Calculated properties

Compound  Symmetry  Case  Functional  Result
TaSiAs  P4/nmm  spin-orbit: if heavy  the Boltzmann equation for a metal (on r²SCAN's electron-phonon coupling, with PBEsol's spin-orbit correction)  r2SCAN electron-phonon resistivity at 300 K, SOC-corrected where applicable 61.28 micro-ohm cm; r2SCAN electron-phonon resistivity at 300 K in the lowest-resistivity direction, including any SOC correction 58.86 micro-ohm cm; ρ_max/ρ_min over directions (r2SCAN, SOC-corrected where applicable) 1.13; electron λ_mfp (300 K, r2SCAN, any SOC correction applied) 7.3 nm; Drude scattering time τ at 300 K 16.1 fs; 300 K resistivity of 8-nm-wide square nanowires from r2SCAN, corrected for spin-orbit interaction where applicable 109.1 micro-ohm cm
strontium oxide (Sr4O3)  R-3m  spin-orbit: if heavy  phonons alone in r²SCAN, at 300 K  r2SCAN electron-phonon resistivity at 300 K, SOC-corrected where applicable 60.39 micro-ohm cm; electron λ_mfp (300 K, r2SCAN, any SOC correction applied) 11.9 nm
yttrium vanadium boride (YVB4)  P6/mmm  spin-orbit: if heavy  phonons alone in r²SCAN, at 300 K  r2SCAN electron-phonon resistivity at 300 K, SOC-corrected where applicable 11.43 micro-ohm cm; electron λ_mfp (300 K, r2SCAN, any SOC correction applied) 16.6 nm
chromium aluminum boride (CrAlB)  Cmcm  spin-orbit: if heavy  phonons alone in r²SCAN, at 300 K  r2SCAN electron-phonon resistivity at 300 K, SOC-corrected where applicable 29.51 micro-ohm cm; electron λ_mfp (300 K, r2SCAN, any SOC correction applied) 12.6 nm
intermetallic YNiGa2  Cmcm  spin-orbit: if heavy  phonons alone in r²SCAN, at 300 K  r2SCAN electron-phonon resistivity at 300 K, SOC-corrected where applicable 22.87 micro-ohm cm; electron λ_mfp (300 K, r2SCAN, any SOC correction applied) 8.4 nm
ScZr2N3  P-3m1  spin-orbit: if heavy  phonons alone in r²SCAN, at 300 K  r2SCAN electron-phonon resistivity at 300 K, SOC-corrected where applicable 17.07 micro-ohm cm; electron λ_mfp (300 K, r2SCAN, any SOC correction applied) 6.3 nm
α-titanium silicon carbide  -  spin-orbit: if heavy  phonons alone in r²SCAN, at 300 K  r2SCAN electron-phonon resistivity at 300 K, SOC-corrected where applicable 18.79 micro-ohm cm; electron λ_mfp (300 K, r2SCAN, any SOC correction applied) 9.0 nm
YCu4Si3  P4/mmm  spin-orbit: if heavy  phonons alone in r²SCAN, at 300 K  r2SCAN electron-phonon resistivity at 300 K, SOC-corrected where applicable 8.97 micro-ohm cm; electron λ_mfp (300 K, r2SCAN, any SOC correction applied) 14.3 nm
Pd5Zn2  I4/mmm  spin-orbit: if heavy  phonons alone in r²SCAN, at 300 K  r2SCAN electron-phonon resistivity at 300 K, SOC-corrected where applicable 3.78 micro-ohm cm; electron λ_mfp (300 K, r2SCAN, any SOC correction applied) 29.4 nm
TiMoN2  Pmmn  spin-orbit: if heavy  phonons alone in r²SCAN, at 300 K  r2SCAN electron-phonon resistivity at 300 K, SOC-corrected where applicable 26.48 micro-ohm cm; electron λ_mfp (300 K, r2SCAN, any SOC correction applied) 14.7 nm
intermetallic TiCo4Be3  P4/mmm  spin-orbit: if heavy  phonons alone in r²SCAN, at 300 K  r2SCAN electron-phonon resistivity at 300 K, SOC-corrected where applicable 9.53 micro-ohm cm; electron λ_mfp (300 K, r2SCAN, any SOC correction applied) 13.2 nm
Zr2SnGeTe2  P4/nmm  spin-orbit: if heavy  the Boltzmann equation for a metal (on r²SCAN's electron-phonon coupling, with PBEsol's spin-orbit correction)  r2SCAN electron-phonon resistivity at 300 K, SOC-corrected where applicable 47.50 micro-ohm cm; lowest principal resistivity ρ_min at 300 K (phonon scattering only) 33.04 micro-ohm cm; ratio of the resistivity along the least conductive direction to that along the most conductive 11.51; electron λ_mfp (300 K, r2SCAN, any SOC correction applied) 12.2 nm; electron transport relaxation time τtr at 300 K (Drude model, r2SCAN, incl. any SOC correction) 23.5 fs; 300 K resistivity of 8-nm-wide square nanowires from r2SCAN, corrected for spin-orbit interaction where applicable 84.0 micro-ohm cm
ScHf2TiN4  Cmmm  spin-orbit: if heavy  the Boltzmann equation for a metal (on r²SCAN's electron-phonon coupling, with PBEsol's spin-orbit correction)  r2SCAN electron-phonon resistivity at 300 K, SOC-corrected where applicable 18.57 micro-ohm cm; r2SCAN electron-phonon resistivity at 300 K in the lowest-resistivity direction, including any SOC correction 17.51 micro-ohm cm; ρ_max/ρ_min over directions (r2SCAN, SOC-corrected where applicable) 1.17; electron λ_mfp (300 K, r2SCAN, any SOC correction applied) 5.3 nm; electron transport relaxation time τtr at 300 K (Drude model, r2SCAN, incl. any SOC correction) 6.7 fs; 300 K resistivity of 8-nm-wide square nanowires from r2SCAN, corrected for spin-orbit interaction where applicable 24.7 micro-ohm cm
NbSiB  Cmcm  spin-orbit: if heavy  phonons alone in r²SCAN, at 300 K  r2SCAN electron-phonon resistivity at 300 K, SOC-corrected where applicable 9.56 micro-ohm cm; electron λ_mfp (300 K, r2SCAN, any SOC correction applied) 27.3 nm
InTe  Fm-3m  spin-orbit: if heavy  the Boltzmann equation for a metal (on r²SCAN's electron-phonon coupling, with PBEsol's spin-orbit correction)  r2SCAN electron-phonon resistivity at 300 K, SOC-corrected where applicable 24.54 micro-ohm cm; r2SCAN electron-phonon resistivity at 300 K in the lowest-resistivity direction, including any SOC correction 24.54 micro-ohm cm; ρ_max/ρ_min over directions (r2SCAN, SOC-corrected where applicable) 1.00; electron λ_mfp (300 K, r2SCAN, any SOC correction applied) 5.2 nm; electron transport relaxation time τtr at 300 K (Drude model, r2SCAN, incl. any SOC correction) 4.6 fs; 300 K resistivity of 8-nm-wide square nanowires from r2SCAN, corrected for spin-orbit interaction where applicable 34.8 micro-ohm cm
fluorite-type purple plague  -  spin-orbit: if heavy  the Boltzmann equation for a metal (on r²SCAN's electron-phonon coupling, with PBEsol's spin-orbit correction)  r2SCAN electron-phonon resistivity at 300 K, SOC-corrected where applicable 7.16 micro-ohm cm; r2SCAN electron-phonon resistivity at 300 K in the lowest-resistivity direction, including any SOC correction 7.16 micro-ohm cm; ρ_max/ρ_min over directions (r2SCAN, SOC-corrected where applicable) 1.00; electron λ_mfp (300 K, r2SCAN, any SOC correction applied) 16.8 nm; electron transport relaxation time τtr at 300 K (Drude model, r2SCAN, incl. any SOC correction) 13.8 fs; 300 K resistivity of 8-nm-wide square nanowires from r2SCAN, corrected for spin-orbit interaction where applicable 17.5 micro-ohm cm
BaLa2Si2S2  R-3m  spin-orbit: if heavy  phonons alone in r²SCAN, at 300 K  r2SCAN electron-phonon resistivity at 300 K, SOC-corrected where applicable 39.03 micro-ohm cm; electron λ_mfp (300 K, r2SCAN, any SOC correction applied) 7.9 nm
MoP  P-6m2  spin-orbit: if heavy  phonons alone in r²SCAN, at 300 K  r2SCAN electron-phonon resistivity at 300 K, SOC-corrected where applicable 11.12 micro-ohm cm; electron λ_mfp (300 K, r2SCAN, any SOC correction applied) 10.7 nm
magnesium zirconium hydride (Mg2Zr3H10)  R-3m  spin-orbit: if heavy  phonons alone in r²SCAN, at 300 K  r2SCAN electron-phonon resistivity at 300 K, SOC-corrected where applicable 20.43 micro-ohm cm; electron λ_mfp (300 K, r2SCAN, any SOC correction applied) 14.7 nm
niobium molybdenum germanide (NbMo4Ge10)  I4/mmm  spin-orbit: if heavy  phonons alone in r²SCAN, at 300 K  r2SCAN electron-phonon resistivity at 300 K, SOC-corrected where applicable 28.35 micro-ohm cm; electron λ_mfp (300 K, r2SCAN, any SOC correction applied) 15.6 nm
lanthanum tin telluride (La2SnTe)  P4/mmm  spin-orbit: if heavy  the Boltzmann equation for a metal (on r²SCAN's electron-phonon coupling, with PBEsol's spin-orbit correction)  r2SCAN electron-phonon resistivity at 300 K, SOC-corrected where applicable 38.09 micro-ohm cm; r2SCAN electron-phonon resistivity at 300 K in the lowest-resistivity direction, including any SOC correction 36.85 micro-ohm cm; ρ_max/ρ_min over directions (r2SCAN, SOC-corrected where applicable) 1.11; electron λ_mfp (300 K, r2SCAN, any SOC correction applied) 16.4 nm; Drude scattering time τ at 300 K 33.3 fs; 300 K resistivity of 8-nm-wide square nanowires from r2SCAN, corrected for spin-orbit interaction where applicable 83.1 micro-ohm cm
sodium scandium indium telluride (Na2ScIn3Te6)  R-3m  spin-orbit: if heavy  the Boltzmann equation for a metal (on r²SCAN's electron-phonon coupling, with PBEsol's spin-orbit correction)  r2SCAN electron-phonon resistivity at 300 K, SOC-corrected where applicable 62.97 micro-ohm cm; lowest principal resistivity ρ_min at 300 K (phonon scattering only) 42.36 micro-ohm cm; ratio of the resistivity along the least conductive direction to that along the most conductive 54.87; electron λ_mfp (300 K, r2SCAN, any SOC correction applied) 10.8 nm; electron transport relaxation time τtr at 300 K (Drude model, r2SCAN, incl. any SOC correction) 10.9 fs; 300 K resistivity of 8-nm-wide square nanowires from r2SCAN, corrected for spin-orbit interaction where applicable 66.0 micro-ohm cm
intermetallic ScTiRu2  Fm-3m  spin-orbit: if heavy  phonons alone in r²SCAN, at 300 K  r2SCAN electron-phonon resistivity at 300 K, SOC-corrected where applicable 5.88 micro-ohm cm; electron λ_mfp (300 K, r2SCAN, any SOC correction applied) 18.2 nm
zirconium nitride (Zr2N)  P42/mnm  spin-orbit: if heavy  phonons alone in r²SCAN, at 300 K  r2SCAN electron-phonon resistivity at 300 K, SOC-corrected where applicable 27.27 micro-ohm cm; electron λ_mfp (300 K, r2SCAN, any SOC correction applied) 5.8 nm